HfW4C5 (P63/mmc) by r2SCAN meta-GGA → magnetic moment 0.00 μ_B/atom